{"formula": "WMo6", "sg": "R-3m", "xc": "PET-OMat-S (machine-learned potential)", "G_H [GPa]": 116.3, "Young's modulus (Voigt–Reuss–Hill average) [GPa]": 302.8, "single-crystal elastic constant C11 [GPa]": 402.9, "single-crystal elastic constant C12 [GPa]": 172.3, "single-crystal elastic constant C13 [GPa]": 186.7, "single-crystal elastic constant C33 [GPa]": 389.7}